hexagonal ScRuSi (space group P-62m) by r2SCAN meta-GGA → volume-specific absorption cross-section σ_abs/V of a small sphere in H₂O (400–700 nm) 11 μm²/μm³, volume-specific absorption cross-section σ_abs/V of a small sphere in H₂O (700–1350 nm) 2.5 μm²/μm³
tetragonal CaLaIr4Ga4 (space group P4/mmm) by r2SCAN meta-GGA → Ga 4s PDOS per atom integrated over occupied states 1.1, occupied Ga 4s band centre relative to E_F -7.23 eV, Ga 4p PDOS per atom integrated over occupied states 2.3, occupied Ga 4p band centre relative to E_F -3.27 eV
triclinic AgFe2I2Br6 (space group P-1) by r2SCAN+U+rVV10 → CBM effective mass 0.36 mₑ
orthorhombic CeIrGe (space group Pnma) by r2SCAN meta-GGA → ΔH_f -0.93 eV per atom